dissociation of adsorbed CH2NH into adsorbed CH2 and NH on Si-terminated ZrSi2(021) (lattice parameters c < a < b); RPBE//rev-vdW-DF2; Ea from the adsorbed reactant: 0.95 eV; energy of the activated complex relative to the reactant in the gas phase: -0.21 eV